{"compound": "K2MgSe2", "space_group": "Ibam", "method": "r²SCAN+rVV10", "net magnetic moment μ [Bohr magnetons per atom]": 0.0}
{"compound": "Ti24S25", "space_group": "C2", "method": "r²SCAN", "remark": "the magnetic order is undecided", "net magnetic moment μ [Bohr magnetons per atom]": 0.0}